Crystal & Case & Functional & Remark & Broken backbonds per supercell \\
\hline
N-covered Ru(10-10) at a coverage of 8.7 N atoms/nm², starting from the clean surface & A = 0.92 nm² per surface cell & r2SCAN+rVV10 & r2SCAN+rVV10's magnetism here may be an artefact & 0 \\
O-covered Ag(111) at a coverage of 4.6 O atoms/nm², starting from the clean surface & A = 0.86 nm² per surface cell & r2SCAN+rVV10 & a rebuilt layer, which a real surface needn't reach & 3 \\